In the lab, LiGaO2 (orthorhombic, Pna21) shows a band gap of 5.6 eV. At the HSE06@PBE level, α-LiGaO₂ shows a calculated band-gap energy of 5.74 eV.

At the DFT (LDA) level, TiMoS₂Te₂ (P-6m2) (under biaxial strain of -1.5% in the (0001) plane) shows a net magnetization of 0.00 Bohr magnetons per atom.

At the DFT-PBE level, a sheet of AlAs shows a calculated band-gap energy of 1.27 eV.

At the DFT-PBEsol level, Ir₂Cu (Fm-3m) (external pressure of 20 GPa) shows a density of states within about 0.2 eV of the Fermi energy of 1.329 states/eV per atom and an average electron speed at the Fermi level of 3.804 10⁵ m/s.